Calculated properties

WZr<sub>4</sub>N<sub>4</sub> [I4/m]; r²SCAN+rVV10; electronic DOS in a window of about ±0.2 eV centered on the Fermi energy 0.188 states/eV per atom
NiLaO<sub>2</sub> [P4/mmm]; HSE06 (remark: doubtful); G<sub>Hill</sub> 67.74 GPa; VRH-averaged elastic modulus E 177.2 GPa; elastic constant C<sub>11</sub> 308.4 GPa; elastic constant C<sub>12</sub> 127.1 GPa; elastic constant C<sub>13</sub> 66.33 GPa; elastic constant C<sub>33</sub> 261.7 GPa
W2MoSe2Te4 [P3m1]; rev-vdW-DF2; cell volume per atom 24.5 Å³ per atom
Rh<sub>3</sub>Cr [Pm-3m], +1.2% uniaxial strain along [111]; SevenNet-0 (machine-learned potential); energy difference ΔE with respect to the unstrained lattice 1.604 meV/atom; applied uniaxial stress (σ > 0 for tension) 3.095 GPa
Ga<sub>5</sub>P<sub>2</sub>AsSb<sub>2</sub> [I-4m2], on the lattice of In5P2AsSb2; PBEsol+D3; computed bandgap energy 0.00 eV
SiH<sub>4</sub> [C2/c]; rev-vdW-DF2 (remark: doubtful: two programs disagree under rev-vdW-DF2); cell volume per atom 12.5 Å³ per atom
BaAl2ZrO6 [P21/c], -2.4% biaxial strain in the (001) plane; PBEsol; computed smallest valence-to-conduction band gap at the same k-point 3.914 eV
B2 GaCo [Pm-3m]; OFR2; electronic DOS in a window of about ±0.2 eV centered on the Fermi energy 0.674 states/eV per atom; mean magnitude of the group velocity on the Fermi surface 2.599 10⁵ m/s
Au<sub>2</sub>PdF<sub>5</sub> [C2/m], +2% uniaxial strain along [100]; PBEsol+DMFT; maximum PM-phase persistent d-shell moment 1.720 Bohr magnetons; largest instantaneous d-shell moment m<sub>inst</sub> 1.799 Bohr magnetons
Ni<sub>2</sub>WTaHf<sub>2</sub>Si<sub>6</sub> [Cm]; PBEsol; cell volume per atom 14.7 Å³ per atom
HgCu<sub>2</sub>SiS<sub>4</sub> [I-42m]; PBEsol; formation energy per atom -0.45 eV/atom
CdHg3Te4 [I-42m]; PET-OMAD-S (machine-learned potential); formation energy per atom -0.19 eV/atom
Cr<sub>5</sub>MgS<sub>8</sub> [F-43m]; MACE-MPA-0 (machine-learned potential); cell volume per atom 18.8 Å³ per atom
Bi<sub>2</sub>Mg<sub>4</sub>N [I4/mmm]; TM; cell volume per atom 20.0 Å³ per atom
Al<sub>2</sub>AgS<sub>3</sub>I [Cm]; HSE06; formation energy per atom -0.95 eV/atom
CoAu<sub>2</sub>MgC [P4/mmm], on the lattice of MgRh2CoC; HSE06; elastic constant C<sub>44</sub> -2.66 GPa; maximum spin magnetic moment on a single atom 1.671 Bohr magnetons
Sc<sub>3</sub>S [Cmcm], +3% uniaxial strain along [010]; r2SCAN; first-shell Sc bond distance (max.) 2.791 Å; avg. transverse strain ε<sub>T</sub> -0.610 %
Al<sub>2</sub>RuRh<sub>4</sub>Cr [P4/mmm]; r2SCAN; electronic DOS in a window of about ±0.2 eV centered on the Fermi energy 0.569 states/eV per atom; electron spin polarization in an energy window around E<sub>F</sub> -23.55 %; maximum spin magnetic moment on a single atom 2.694 Bohr magnetons
Zn<sub>2</sub>BeMg<sub>2</sub>Te<sub>5</sub> [I-4m2]; PBEsol; formation energy per atom -0.53 eV/atom
MgGa6Al [P4/mmm]; LDA; computed bandgap energy 0.00 eV
Ti<sub>4</sub>MgCaO<sub>10</sub> [Amm2], +1% uniaxial strain along [001], other dimensions held; DD-r²SCANH; computed smallest valence-to-conduction band gap at the same k-point 6.175 eV
O₈SSeTe₂ [Cm]; PBEsol (remark: doubtful); hole conductivity effective mass (directional harmonic mean) 2.692 m_0
A15 AlMo<sub>3</sub>, +2% uniaxial strain along [111]; HSE06; electronic DOS in a window of about ±0.2 eV centered on the Fermi energy 0.364 states/eV per atom
NiCoRu<sub>2</sub>Sr<sub>4</sub>Si<sub>4</sub> [C2]; MACE-MPA-0 (machine-learned potential); total-energy difference E − E(ordered I-42m) 6.320 meV/atom